Compound & Space group & Case & Method & Remark & Result \\
\hline
ordered Ga$_{0.75}$Al$_{0.25}$P & P$\bar{4}$3m & point defect Hf$_\text{Al}$, ordered structure, atoms exchanged with the bulk elements & HSE & a hybrid suits this metal reservoir poorly; not checked against measurements & formation energy with Fermi level in mid gap 1.10 eV; most stable charge with Fermi level in mid gap 1 e; formation energy with Fermi level at valence band top (charge +1) -0.04 eV; formation energy with Fermi level at valence band top (charge 0) 1.64 eV; formation energy with Fermi level at valence band top (charge -1) 3.86 eV \\
gas-phase reaction (EtCp)Rh(CO)₂ + HBr → RhBr(CO)$_2$ + EtCpH & - & EtCpH: 1-ethylcyclopentadiene & r2SCAN-D4//ωB97X-D3(BJ) & the same calculation in ωB97M-V missed its lab check on transition metals' reaction enthalpies & reaction enthalpy at 298 K 83.3 kJ/mol \\